Simulation summary

Q: What does HSE06+D3 give for Ge2H8N2 (P21/c, #14)?
A: The average of the 2 shortest interatomic distances from the Ge site is 1.530 Å.